First-principles data

Within OFR2, the (110) facet of BiAuO$_2$ (space group P2$_1$/m, monoclinic) (film thickness 9.2 Å) (remark: doubtful: it includes the strain energy of another functional's geometry) is found to have a surface energy γ of 0.91 J m-2.
RbBrF$_2$ (space group R$\bar{3}$m, rhombohedral) was studied in HSE12s, where its calculated band gap E$_g$ equals 4.87 eV.
Within PBEsol, Ga6Al2PNAs6 (space group Amm2) is found to have a V/N of 20.5 Å³/atom.
The (311) surface of Pt (space group Fm-3m) (7.1 Å film) was studied in PBEsol, where its surface energy γ equals 2.22 J m-2. Experiment gives Pt (Fm-3m) a mean surface energy of 2.28 J/m² (solid at melting point).
HfTiMo2N4 (space group C2/m) was studied in LDA (remark: doubtful: it includes the strain energy of another functional's geometry), where its formation energy equals -1.53 eV per atom.
AgAuZr$_6$ (space group I4/mmm, tetragonal) was studied in PET-OMat-S (machine-learned potential), where its G$_{VRH}$ equals 39.54 GPa, its polycrystalline Young's modulus (Hill) equals 104.8 GPa, its elastic stiffness c11 equals 136.1 GPa, its elastic stiffness c12 equals 69.49 GPa, its elastic stiffness c13 equals 93.16 GPa and its elastic stiffness c33 equals 119.0 GPa.
A slab cut parallel to the (001) plane of CoFe$_2$ (approximately 12 Å thick, {110} in cubic notation, with ruthenium replacing the outermost iron) was studied in PBEsol, where its net magnetization equals 1.43 μB/atom.
Within PBEsol, α-Y$_2$NCl$_3$ is found to have a G$_{VRH}$ of 28.79 GPa, a polycrystalline Young's modulus (Hill) of 75.51 GPa and a Voigt-Reuss-Hill Poisson ratio ν$_{VRH}$ of 0.311.
Si substituting for Ga in GaI2 (space group C2/m) (1 in 8) was studied in optB88-vdW (remark: doubtful: it includes the strain energy of another functional's geometry), where its substitutional energy equals 1.34 eV.
Ga$_2$SSe$_2$ (space group Cm, monoclinic) was studied in PBEsol, where its bulk modulus equals 34 GPa.
The (11$\bar{2}$0) facet of ZrSnBr$_6$ (space group R$\bar{3}$, rhombohedral) (film thickness 6.8 Å) was studied in rMS-RPBEl, where its E$_{vac}$ − E$_{CBM}$ equals 3.85 eV.
Within HSE06, the (100) facet of ScY$_4$Sb$_5$ (space group I4/m, tetragonal) (film thickness 14.4 Å) is found to have an E$_{vac}$ − E$_F$ of 4.12 eV.
Within PBEsol, SnBa$_2$GeO$_6$ (space group P2$_1$, monoclinic) is found to have a formation energy of -2.28 eV per atom.
Within r²SCAN, Ni$_2$LaMgP$_2$ (space group P$\bar{3}$m1, trigonal) is found to have an electronic DOS in a window of about ±0.4 eV centered on the Fermi energy of 0.437 states/eV per atom.
Within PET-OMAD-S (machine-learned potential), Zn4Sn2SiGeN8 (space group Pm) is found to have a formation energy of -0.34 eV per atom.
Within OFR2, B2 RhY (space group Pm$\bar{3}$m, cubic) is found to have an electronic DOS in a window of about ±0.4 eV centered on the Fermi energy of 0.475 states/eV per atom.